Computed values

Compound; System; Functional; Remark; Gibbs energy barrier at 25 °C (largest rise from the reactants or any minimum reached first) [kJ/mol]; Log10 of the Eyring rate per bond in s⁻¹ (25 °C, 1 mol/L of etchant)
reaction Si(OH)2F-OSiH3 + HO2⁻ (aq, Si-O cleavage, anion O-O bond kept, SiO2 cluster model); 3 additional explicit water molecules, 1 M etchant, associative mechanism; DLPNO-CCSD(T)/CBS//B3LYP-D4 plus ωB97M-V/SMD solvation; this method missed its lab check; 72.6; 0.1